First-principles data

* O vacancy with 2 Al in place of Zr and Hf beside it near the interface of orthorhombic Hf0.5Zr0.5O2(100) on amorphous SiO2, offset 0.7 Å from interface no. 1 toward the interior of the orthorhombic Hf<sub>0.5</sub>Zr<sub>0.5</sub>O<sub>2</sub>: HISS (remark: one site in one model; a metastable level in HSE06; includes a wider rearrangement of the stack; the same calculation in HSE06 missed its lab check) transition level above valence band of orthorhombic Hf0.5Zr0.5O2 (-1/-2) 5.54 eV